clean (001)-oriented C54 TiSi2 surface, surface Ti atom (bonded to 8 Si, and to N of the adsorbate; level with the adsorbate-free surface's top heavy atom) beside intact adsorbed pyridine, coverage = 0.64/nm2
functional: r2SCAN+rVV10
remark: the thin slab distorts; the surface is metastable, as it has a lower form
shortest Ti–Si bond: 2.57 Å
longest Ti–Si bond length: 2.92 Å
Ti(surface)-N(adsorbate) bond distance: 2.29 Å